Computed values

At the MS1 level, TaNb2N (Cmmm) shows a computed bandgap energy of 0.00 eV.